a free-standing (010) film of 6 cation layers cut from polar orthorhombic (Pca21) ZrO2, polar axis c, 2×1 cell, bare, doped with 1 Sr for Zr and 1 O vacancy per 54 Å² cell, dopants in the outermost cation layer by r²SCAN+rVV10 (remark: this method missed its lab check; includes a rearrangement of a face with the dopants in the middle) => dopant segregation energy referenced to the mid-film site, negative when segregation is favored -0.995 eV per Sr
free-standing (001) slab of antipolar orthorhombic (Pbca) Hf$_{0.5}$Zr$_{0.5}$O$_{2}$ with 6 cation layers, indexed on a 10.0 × 5.2 × 5.1 Å cell, Hf and Zr in alternate planes, bare, doped with 1 Sr for Hf and 1 O vacancy per 53 Å² cell, dopants in the outermost cation layer by r²SCAN+rVV10 (remark: this method missed its lab check; the doped film is only metastable with the dopants in the middle; includes a rearrangement of a face with the dopants in the middle) => dopant segregation energy referenced to the mid-film site, negative when segregation is favored -2.432 eV per Sr
a free-standing (0001) film of 6 cation layers cut from hexagonal (P-3m1) La2O3, indexed on a 3.9 × 3.9 × 6.1 Å cell, 2×2 cell, bare, doped with 2 Sr for La and 1 O vacancy per 53 Å² cell, dopants in the outermost cation layer by r²SCAN+rVV10 (remark: this method missed its lab check) => dopant segregation energy referenced to the mid-film site, negative when segregation is favored -0.210 eV per Sr